Co5 Nb3 Ni3 in Cm, No. 8 by LDA (remark: doubtful: it includes the strain energy of another functional's geometry) -> mixing energy relative to Nb$_{3}$Co$_{8}$ and Nb$_{3}$Ni$_{8}$ in the C2/m structure 14.62 meV atom⁻¹